DFT results

BAs:Mg (F-43m, [Mg] = 2.3×10²¹ cm⁻³, 6.25% of the B sublattice) (periodic charge-neutral doping, pristine r2SCAN lattice constants, SOC not included) was studied in TASK on r2SCAN geometries (remark: not checked against measurements), where its Fermi level below the valence band edge (undoped host with as many holes in jellium) equals 0.667 eV.

Within HSE06 on r2SCAN geometries, Si3Ge (P-4m2) with Tl on 4.17% of the Si sites (1.5×10²¹ cm⁻³) (ordered alloy, periodic array of neutral dopants, site beside 2 Si and 2 Ge, at the undoped r2SCAN lattice, site symmetry mm2, no spin-orbit coupling) (remark: not checked against measurements; another form is close in energy, and other methods may prefer it; the band is ill-defined at some k-points; the Fermi level is uncertain) is found to have a Fermi level below the valence band edge of 0.389 eV and a Fermi level below the conduction band edge of 1.019 eV.

Within TASK on r2SCAN geometries, zinc-doped GaSb (F-43m) with a dopant concentration of 2.7×10²⁰ atoms/cm³ (1.56% of the gallium replaced) (periodically arranged neutral impurities, cell dimensions from r2SCAN+rVV10 for the undoped crystal, no spin-orbit interaction) (remark: not checked against measurements) is found to have a Fermi level below the valence band edge (undoped host with as many holes in rigid bands) of 0.175 eV and a density of states at the Fermi level (undoped host with as many holes in rigid bands) of 2.5e+21 per eV per cm³.

AlSb:Be (F-43m, [Be] = 1.1×10²¹ cm⁻³, 6.25% of the Al sublattice) (periodically arranged neutral impurities, cell dimensions from r2SCAN+rVV10 for the undoped crystal, no spin-orbit interaction) was studied in TASK on r2SCAN geometries (remark: not checked against measurements), where its Fermi level below the valence band edge equals 0.281 eV and its Fermi level below the conduction band edge equals 2.326 eV.

Within r2SCAN, GaP:C (F-43m, [C] = 1.5×10²¹ cm⁻³, 6.25% of the P sublattice) (periodic charge-neutral doping, pristine r2SCAN lattice constants, SOC not included) (remark: not checked against measurements) is found to have a Fermi level below the valence band edge of 0.319 eV and a Fermi level below the conduction band edge of 2.174 eV.

Within TASK on r2SCAN geometries, germanium-doped AlSb (F-43m) with a dopant concentration of 5.4×10²⁰ atoms/cm³ (3.12% of the antimony replaced) (periodically arranged neutral impurities, cell dimensions from r2SCAN+rVV10 for the undoped crystal, no spin-orbit interaction) (remark: not checked against measurements) is found to have a Fermi level below the valence band edge of 0.176 eV and a Fermi level below the conduction band edge of 2.221 eV.

Within TASK on r2SCAN geometries, beryllium-doped BAs (F-43m) with a dopant concentration of 5.7×10²⁰ atoms/cm³ (1.56% of the boron replaced) (periodic charge-neutral doping, pristine r2SCAN lattice constants, SOC not included) (remark: not checked against measurements) is found to have a Fermi level below the valence band edge (undoped host with as many holes in rigid bands) of 0.285 eV and a density of states at the Fermi level (undoped host with as many holes in rigid bands) of 3.1e+21 per eV per cm³.

W-site-doped 2H-WS2 (P63/mmc) with an atomic ratio V/(W + V) of 3.12% (5.7×10²⁰ cm⁻³) (layered bulk, neutral dopants in a periodic supercell, undoped r2SCAN+rVV10 lattice parameters, without SOC) was studied in r2SCAN on r2SCAN+rVV10 geometries (remark: not checked against measurements), where its Fermi level below the valence band edge (undoped host with as many holes in jellium) equals 0.356 eV.